formula; system; functional; remark; smallest bonded Ti–O distance [angstrom]; maximum bond distance r_max(Ti–O) [angstrom]; substrate–adsorbate bond distance d(Ti–Cl) [angstrom]
hydroxylated anatase TiO2(001) at a terminal OH coverage of 4.7 nm⁻²; "surface Ti atom (bonded to 5 O, and to Cl of the adsorbate; 1.6 Å below the adsorbate-free surface's top heavy atom) beside intact adsorbed MoO2Cl2, surface coverage 0.78 nm⁻²"; r2SCAN+rVV10; the real surface's full reconstruction is left out; 1.76; 2.07; 2.54